[ωB97X-D3(BJ)] initial complex formed between PtClF(CO)2 and HF in the gas phase before protolytic cleavage to PtF2(CO)2 and HCl, singlet state: Pt–Cl distance (bond broken in the reaction) = 2.27 Å, Mayer bond order for the platinum–chlorine bond that undergoes cleavage in the reaction = 0.84, H–F distance (bond broken in the reaction) = 0.96 Å, Mayer bond order for the hydrogen–fluorine bond that undergoes cleavage in the reaction = 0.87, d(Pt–F) for the bond formed by the reaction = 3.44 Å, Mayer bond order for the platinum–fluorine bond established in the course of the reaction = 0.03